crystal & symmetry & case & functional & average DOS within approximately ±0.4 eV of the Fermi level [states/eV per atom] \\
\hline
ditantalum silicide & I4/mcm & - & LAK & 0.516 \\
HfTiN2 & P4/mmm & neutral H interstitial, 32-atom cell & PBEsol & 0.392 \\
Ge1 Se4 Sn1 & P2/m & - & r2SCAN+D3(BJ) & 0.166 \\
Hf1 Pt1 Se4 & P$\bar{3}$m1 & - & vdW-DF & 0.069 \\
Al1 Cu3 Sc4 & Im$\bar{3}$m & - & PBEsol & 0.828 \\
As1 Cd1 Ge1 P1 & R3m & - & LDA & 0.357 \\
Al3 As6 Ga1 In2 & C2/m & - & r2SCAN & 0.317 \\
S6 Sn1 Ta1 Ti1 & P3m1 & neutral S monovacancy (site 3 of 6), 36 atoms per supercell & PBEsol & 0.255 \\
InAl3C3 & P-6m2 & - & SCAN & 0.213 \\
Ni2 Pd1 Si4 Ti1 & Pm & substitutional Al impurity at the Si site (site 3 of 4), 12.5% Al substitution & LAK & 0.528 \\
NbMoAl10 & R-3 & Ga substituting for Al (next to 9 Al and 3 Mo), 1 in 40 & PBE & 0.233 \\
C15 ScIr2 & Fd-3m & neutral Ir-on-Sc antisite, 24-atom cell & PBE & 0.861 \\